First-principles data

At the DFT (r2SCAN) level, V_O + F near the interface of a-Al₂O₃ on a-InGaZnO₄ (0.6 Å into the amorphous Al2O3 from interface 1) (remark: one site in one model; a lower structure may be missing; not checked against measurements) shows a ΔE of the passivation reaction with F₂ molecules as reference, EF = midgap of a-InGaZnO₄ (ΔE < 0 exothermic) of -3.09 eV and an E_reaction (passivation by HF, −1/2 H₂) at EF = E_midgap of a-InGaZnO₄, negative for exothermic of -0.27 eV.